Simulation summary

zinc-blende HgSe (F-43m) | N12-SX | theoretical band gap: 0.0 eV [expt.: band gap 0.0 eV (zero-gap material)]
Mg₆In₂N (No. 225) | HSEsol (remark: doubtful) | density of states within about 0.2 eV of the Fermi level: 0.356 states/eV per atom
ordered In₀.₈Ga₀.₂P₀.₈As₀.₂ (No. 119), at 0.5 GPa | HSE06 | theoretical smallest direct gap: 1.276 eV
VAl₃ (No. 221), at 12 GPa | r2SCAN | lowest optical phonon at the zone centre (negative if imaginary): 293.2 cm⁻¹
MnGe₄ (No. 229) | LDA | net magnetic moment: 0.4 μB per atom
SrZnOTe (No. 186), -1.5% biaxial strain in the (10-10) plane | PBEsol | static dielectric constant: 11
ordered Rb₂Sn₀.₅Ge₁.₅SbBi (No. 8) | HSE06 | formation energy: -0.2 eV per atom
BeMg₂CdTe₄ (No. 111) | PBEsol | static dielectric constant: 9
Ta₂W₂Cu (No. 139) | SOGGA11 | density of states within about 0.4 eV of the Fermi level: 0.723 states/eV per atom
ordered Cd₀.₇₅Zn₀.₂₅Te (No. 38), +3% uniaxial strain along [100], other dimensions held | bond-order (force field) | energy relative to the unstrained cell: 5.813 meV/atom | uniaxial stress, positive in tension: 1.895 GPa
Na2Au2Ba2Te3Se (P1) | PBEsol | static dielectric constant: 12
Cd₂HgIn₃Sb₃S₃ (No. 8) | PET-OMAD-S+D3(BJ) (machine-learned potential) | formation energy: -0.2 eV per atom
Hf₂Ru (No. 123) | LDA+SOC | density of states within about 0.2 eV of the Fermi level: 0.702 states/eV per atom
rutile WO₂ (No. 136), +0.5% biaxial strain in the (100) plane | WC | theoretical band gap: 0.0 eV
Ge3S2Se (C2/c) | r2SCAN | formation energy: -0.1 eV per atom
MgZn₂O₃ (No. 156), +3% biaxial strain in the (0001) plane | PET-OMat-S+D3(BJ) (machine-learned potential) | volume: 13 Å³ per atom
AgSbF₄ (No. 123) | PBEsol+D4 | volume: 14 Å³ per atom
sphalerite-type CdSe, -2.4% uniaxial strain along [111] | Stillinger-Weber (force field) | energy relative to the unstrained cell: 4.424 meV/atom | uniaxial stress, positive in tension: -2.120 GPa
RbYSe₂ (No. 166) | r2SCAN | formation energy: -2.0 eV per atom
TiRu₂NiAl₂ (No. 65) | HSE06 (remark: without LO-TO splitting) | highest zone-center phonon frequency: 364 cm⁻¹
CoPtNi (Imm2) | OFR2 | density of states within about 0.2 eV of the Fermi level: 0.870 states/eV per atom | mean Fermi velocity: 3.365 10⁵ m/s | spin polarisation near the Fermi level: -59.65 % | largest spin moment on one atom: 1.871 μB
Fr₂KBiH₂F₄ (No. 139) | r²SCAN+D4 | static dielectric constant: 22
Hf₄AgCu (No. 123) | r²SCAN-L | density of states within about 0.2 eV of the Fermi level: 0.494 states/eV per atom
Ti₂IrSi₂ (No. 71) | HSE06 | formation energy: -0.9 eV per atom